{"formula": "Cu in place of Al at the Σ = 9 (221) symmetric tilt grain boundary (tilt axis [1-10]) in CsCl-type NiAl", "case": "one solute atom per 0.74 nm²", "xc": "RPBE", "remark": "not checked against measurements", "ΔE_seg for the lowest-energy segregation site, bulk NiAl substitutional reference (negative = attractive) [eV]": -0.11}